hydrolytic cleavage of the Ge–O bond in a Ge(OH)<sub>3</sub>-OSiH<sub>3</sub> cluster representing the oxide of SiGe in water, without additional explicit water molecules, etchant 1 mol L⁻¹, direct path (no adduct)
functional: DLPNO-CCSD(T)/CBS//B3LYP-D4 plus ωB97M-V/SMD solvation
remark: this method missed its lab check
Gibbs free energy of activation ΔG‡ at 25 °C for the greatest climb from the reactants or any previously reached minimum: 122.1 kJ mol⁻¹
per-bond log10 TST rate (rate in s⁻¹) in water alone at T = 25 °C: -8.6

amorphous InGaZnO4, In atom (with a share of the trapped electrons; neighbours O at 2.15, 2.15, 2.22, 2.23 and 2.50 Å; nearest metal In at 2.98 Å; 2.0 Å from the defect) at an O vacancy with one H 4.1 Å away (charge -1; as H on metal; the missing O was bonded to 2 Ga and 1 Zn; the metals nearest to the vacant site are In at 2.0 Å, In at 2.1 Å, In at 2.4 Å, Ga at 2.8 Å and Ga at 3.5 Å)
functional: r2SCAN
remark: a learned potential made the glass; it may ionize in a larger cell; metals trap two of the electrons, and in HSE06 such forms are almost never as stable as charge +1
gain ΔN<sub>s</sub> in sphere-integrated s-state occupation, referenced to the same atom in the defect-free system: 0.05

HfZrO4 (Pc), Ga on Hf's site next to a vacancy of O, polar orthorhombic phase, Hf and Zr in alternate (001) planes, charge 0, spin 1/2, on the O site with 2 Hf and 1 Zr at a mean 2.11 Å, about C1 symmetry, nucleus: Zr with 6 O at 2.01 to 2.19 Å, 3.98 Å from the atom with the most spin
functional: HSE06
remark: this charge is never the stable one; the isotropic part is numerically unsure by about 3 MHz; the isotropic part lacks core polarization
A(⁹¹Zr) principal value (smallest in magnitude): -13.5 MHz
⁹¹Zr hyperfine interaction tensor eigenvalue of second-largest magnitude: -14.3 MHz
A(⁹¹Zr) principal value (largest in magnitude): -23.3 MHz

single Ca atom on free-standing monolayer 1H-WSe<sub>2</sub> with a V_WSe3 vacancy complex (one W and three neighbouring Se, cut from the upper face)
functional: rev-vdW-DF2 on r²SCAN+rVV10 geometries
remark: not checked against measurements; leaving the opening costs more
crossing barrier from the upper face to the lower face, with the landed adatom as initial state: 0.89 eV
E<sub>b</sub>(bottom→top) through the sheet, referenced to the landing site: 0.49 eV
trans-sheet penetration energy barrier measured from the deepest adsorption or binding site: 0.99 eV

CH<sub>4</sub> on alpha-Al<sub>2</sub>O<sub>3</sub>(0001) bearing 5.1 singly coordinated OH and 5.1 bridging OH per nm², molecular adsorption, coverage 0.73 nm⁻²
functional: r²SCAN+rVV10
shortest adsorbate-surface C(ads)···H(surf) contact (non-bonded): 2.38 Å
maximum adsorption-induced C–H bond length change: 0.003 Å

luzonite Ga3AlAs4 (P-43m), Te on As's site, an ordered alloy
functional: HSE06
remark: this method missed its lab check
maximum stable charge state, q<sub>max</sub>: 1 e
minimum stable charge q<sub>min</sub>: 0.00 e

reaction tmm* → CH2CCH2* + CH2* on Hf/N-terminated HfN(100), tmm: trimethylenemethane
functional: rev-vdW-DF2
remark: not checked against measurements
Δ<sub>r</sub>E for separately adsorbed species: 1.45 eV

(111)Si/SiO<sub>2</sub> structure, O atom (bonded to 2 Si at 1.62 to 1.66 Å with an angle of 135°; 3.5 Å from the defect's centre; 0.5 Å into the amorphous SiO2 from the interface) at a Si dangling bond (backed by three Si, a centre of the Pb family) (charge -1; 0.7 Å into the Si from the interface) in a stack
functional: r²SCAN ΔSCF on HSE06 geometries
remark: atoms' shifts narrowly missed their lab check; one small model of the interface
ΔE<sub>B</sub>(O 1s) relative to the same atom in the defect-free system: -0.47 eV